Within vdW-DF2, Hf5Si (R32) is found to have a density of states within about 0.2 eV of the Fermi level of 0.730 states/eV per atom.
Within EAM (force field), Ta4Mo (R-3m) is found to have a volume of 17.5 Å³/atom.
Ag3Cd2Sr (P6/mmm) was studied in DFT (r2SCAN), where its formation energy equals -0.23 eV/atom.
Within DFT (PBEsol), Au4Ag3 (I4/mmm) (remark: without LO-TO splitting) is found to have a highest zone-center phonon frequency of 168 cm-1.
Within r2SCAN+rVV10, Ca2CoNiN2 (Pmmm) is found to have a calculated band gap of 0.00 eV.
Si6GeC5 (P31m) was studied in RPA@r2SCAN, where its energy of mixing from SiC and SiGe in the P63mc structure equals 218.0 meV/atom.
Within r2SCAN+rVV10, RuTaSi (Cmcm) is found to have a formation energy of -0.57 eV/atom.
Within DFT (PBEsol), In2S3 (R-3c) ((10-10)-plane biaxial strain: +0.5%) is found to have a lowest optical phonon at the zone centre (negative if imaginary) of 61.65 cm⁻¹.
ZnCdMgSe3 (Imm2) was studied in DFT (PBEsol), where its volume equals 25.5 Å³/atom.
MnFe2Co3 (P4/mmm) (-2.4% biaxial strain in the (110) plane) was studied in DFT (r2SCAN), where its lowest optical phonon at the zone centre (negative if imaginary) equals 154.3 cm⁻¹.
CrSc2N3 (I4/mmm) was studied in SevenNet-l3i5 (machine-learned potential) (remark: not the ground state; without LO-TO splitting), where its highest zone-center phonon frequency equals 607 cm-1.
Al4V2Hf (I4/mmm) was studied in PBEsol+DMFT, where its largest lasting moment of a d shell in the paramagnet equals 0.285 μB, its largest instantaneous moment of a d shell equals 1.932 μB and its mass enhancement of the quasiparticles equals 1.265.